Simulation summary

hybrid DFT (HSE06) run on Al2O3 on In0.5Ga0.5As(110), added F atom (bonded to 1 Al at 1.74 Å; 2.1 Å into the amorphous Al2O3 from the interface) at an As dangling bond (backed by two Ga and one In) with added F (charge 0; 0.3 Å into the amorphous Al2O3 from the interface) in a stack (remark: one small model of the interface; the alloy is an ordered stand-in; the passivant doesn't stay bonded at the defect; the defect has rebonded away from its first site) finished: intrinsic-atomic-orbital (IAO) charge of F (ground state) = -0.58 e
hybrid DFT (HSE06) run on HfO2/SiO2 on Si0.5Ge0.5(001) strained to Si, added F atom (bonded to 1 Si at 1.61 Å; 1.0 Å into the amorphous SiO2 from the Si0.5Ge0.5/SiO2 interface at the channel's upper face) at a Si dangling bond (backed by two Si and one Ge) with added F (charge 0; 0.2 Å into the amorphous SiO2 from the Si0.5Ge0.5/SiO2 interface at the channel's upper face) in a stack (remark: one small model of the interface; the alloy is an ordered stand-in) finished: intrinsic-atomic-orbital (IAO) charge of F (ground state) = -0.54 e